[r2SCAN+rVV10] tetragonal CeGdO2I2 (P4mm): me* = 3.30 m0
[r2SCAN + SOC] tetragonal Hf2MnCu (P4/mmm): magnetocrystalline anisotropy energy per unit volume = 10.5 MJ/m³, E_MAE = 4.5 meV per magnetic atom, anisotropy field Ba = 79 T, magnetic hardness parameter = 10.86, theoretical maximum energy product = 22 kJ/m³, net spin magnetization = 0.33 T
[r2SCAN meta-GGA] orthorhombic Mg3AlSn2 (Cmmm): spectral position of the reflectivity minimum = 740 nm, R_min at the reflectivity dip = 61 %
[r2SCAN meta-GGA] tetragonal Ir2FeGa (I4/mmm): N(EF) with SOC = 0.41 per eV per atom
[r2SCAN+U] Ag2FeGaO4 (P-3m1): me* = 0.46 m0
[r2SCAN shifted to the HSE06 gap] monoclinic BaBe2H6 (C2/c): photon energy hν at the 1 per micron onset of direct absorption = 4.05 eV, theoretical offset of the absorption onset above the band gap = 0.47 eV, photon energy hν at the 10 per micron onset of direct absorption = 5.47 eV, α_dir(589 nm) = 0.00 per μm, η_max of an ideal 0.5 μm thick solar cell (direct transitions only) = 0.1 %
[r2SCAN+rVV10] monoclinic C4H12Cl2FeO4 (P21/c): 2p orbital population per O atom (occupied states) = 4.6, occupied O 2p band center relative to the valence band maximum = -6.70 eV, 3p orbital population per Cl atom (occupied states) = 5.6, occupied Cl 3p band center relative to the valence band maximum = -3.79 eV
[r2SCAN meta-GGA] monoclinic MgZnGa3 (P21/m): ε′(633 nm) = -37, imaginary part of the dielectric function at 633 nm = 30
[r2SCAN+rVV10] monoclinic NaAg2PtCl8 (P2/m): electric field gradient (EFG) Vzz at sodium nuclei = 0.56 ×10²¹ V/m², Na-site field-gradient asymmetry parameter = 0.41, absolute value of the nuclear quadrupole coupling constant of sodium = 1.41 MHz, Na NQR frequency ν_NQR (highest line) = 0.727 MHz, electric field gradient (EFG) Vzz at silver nuclei = -3.87 ×10²¹ V/m², Ag-site field-gradient asymmetry parameter = 0.09
[r2SCAN meta-GGA] cubic MnCuAuZn (F-43m): N(EF) with SOC = 0.35 per eV per atom
[r2SCAN meta-GGA] tetragonal BaAg2Au2 (I4/mmm): electric field gradient (EFG) Vzz at barium nuclei = 3.70 ×10²¹ V/m², Ba-site field-gradient asymmetry parameter = 0.00, absolute value of the nuclear quadrupole coupling constant of barium = 21.1 MHz, Ba NQR frequency ν_NQR (highest line) = 10.6 MHz, electric field gradient (EFG) Vzz at silver nuclei = 4.15 ×10²¹ V/m², Ag-site field-gradient asymmetry parameter = 0.00
[r2SCAN meta-GGA] orthorhombic Ag2TeO4 (Fddd): silver 4d density of states at the Fermi energy per eV per silver atom = 0.091, tellurium 5s density of states at the Fermi energy per eV per tellurium atom = 0.001, tellurium 5p density of states at the Fermi energy per eV per tellurium atom = 0.002, oxygen 2p density of states at the Fermi energy per eV per oxygen atom = 0.028
[r2SCAN+rVV10] tetragonal Sr8Sb5I (I-4): energy offset between the first and second valence bands = 0.00 eV
[r2SCAN+rVV10] orthorhombic KTlCuCl3 (Cmcm): conduction-band density-of-states effective mass = 0.51 m0, effective density of states at the conduction band edge at 300 K = 9.2e+18 per cm³, energy distance from the lowest conduction band to the next = 0.25 eV, hole effective mass = 5.0 m0, valence-band density-of-states effective mass = 4.9 m0, 300 K effective density of valence-band states NV = 2.7e+20 per cm³
[r2SCAN+rVV10] tetragonal CsRb(SeH)2 (I4/m): effective mass of conduction electrons within the a–b plane = 0.36 m0, conduction-band effective mass along c = 0.63 m0
[r2SCAN+U] triclinic MnNbO3 (P-1): valence-band hole effective mass at an angle of 3° to a = 1.5 m0, m*h (13° off [01−1]) = 3.5 m0, m*h (7° off [1−1−1]) = 22 m0